{"formula": "tetragonal Fe4NbSn2Ti", "sg": "P4/mmm", "xc": "r2SCAN", "computed Eg [eV]": 0.00}
{"formula": "pyroxene-type BiGaO3", "case": "(101) surface plane", "xc": "r2SCAN", "specific surface energy [J/m2]": 0.69}
{"formula": "hexagonal MnSn2Ti6", "sg": "P-62m", "xc": "r2SCAN", "total magnetic moment per atom [μB per atom]": 0.00}
{"formula": "orthorhombic Co19IrY4", "sg": "Immm", "xc": "r2SCAN", "E_form [eV atom⁻¹]": -0.11}